DFT results

Within DD-r2SCAN + one-dimensional multiphonon theory with HSE06 coupling, La on Hf's site in monoclinic HfO2 (P21/c) (net spin 1 μB at charge 0 and 0 μB at charge -1) (remark: the host also self-traps holes; from an extrapolated curve; near or past the s-wave limit, so it only shows fast capture; such values missed their lab check badly, and real capture can be far faster) is found to have a hole capture cross-section σ_p at 300 K via direct multiphonon emission, defect charge q = -1 before capture of 1.6e-13 cm².